Calculated properties

Compound; Symmetry; Case; Theory; Remark; Result
BaLaAuTeSe2; Cmcm; Se on Te's site, in the growth that favours it most; r2SCAN+rVV10 with HSE06 band edges; -; defect formation enthalpy with the Fermi energy at midgap -0.04 eV
BaAgSb; P63/mmc; interstitial H; HSE06; -; "(0/-) defect level above the top of the valence band 0.00 eV; (0/-) defect level below the bottom of the conduction band 0.51 eV"
Cu2CrSe4; P-42m; -; HSE06; -; calculated Eg (monolayer) 0.97 eV
Sc2Co12P7(11-20) surface; P-6; terminated by Co over ScP (out of Sc2P), Co and P; r2SCAN; -; WF 4.0 eV
SrYF5; C2/c; Mn on Y's site; DD-RSH-CAM; -; "(0/-) defect level above the top of the valence band 5.57 eV; (0/-) defect level below the bottom of the conduction band 7.61 eV; (-/2-) defect level above the top of the valence band 12.87 eV; (-/2-) defect level below the bottom of the conduction band 0.31 eV"
double perovskite Sr2AlTaO6(100) surface; Fm-3m; terminated by Sr2O2 over AlTaO4, from the bulk band edges; HSE06; -; electron affinity -0.4 eV
MgHgSe2; P3m1; interstitial H; r2SCAN+rVV10 with HSE06 band edges; -; "(+/0) defect level above the top of the valence band 1.14 eV; (+/0) defect level below the bottom of the conduction band 0.01 eV"
foordite SnNb2O6; -; Cl_O, 8f site at (0.07, 0.08, 0.59); r2SCAN with HSE06 band edges; further charges may be stable; luminescence band width at 300 K for capture of a hole by the defect with charge 0 0.50 eV
monoclinic HfO2; -; Ti_Hf-Y_Hf associate; HSE06; shallow levels aren't counted; min. stable charge state -3 e
Ga2GeO4(100) surface; Ama2; terminated by O over Ga, from the bulk band edges; r2SCAN; -; ionization potential (IP) 6.8 eV
MgMo2O4; Fd-3m; (100) surface, ending in half a plane of Mo2O4 over Mg; r2SCAN+U; -; "position of filled surface states above the valence band edge 0.49 eV; empty surface state depth below EC 1.10 eV; mean of the two principal surface stresses (tension positive) 0.4 N/m"
V9Te8; P1; -; r2SCAN; -; "E_above_hull 62 meV/atom; cohesive energy 4.08 eV/atom; mass density 6.23 g/cm³; ΔEf with SOC -0.527 eV/atom"